Simulation summary

compound; system; functional; remark; elastic constant C11 [GPa]; elastic constant C12 [GPa]; elastic constant C13 [GPa]; elastic constant C33 [GPa]; elastic constant C44 [GPa]
wurtzite AlN with Zn on 12.5% of the cation sites and Hf on 12.5% of the cation sites; stress-free, one quasi-random Al36Zn6Hf6N48 cell, single domain; DFT-HSE06; not checked against measurements; 342; 145; 122; 268; 104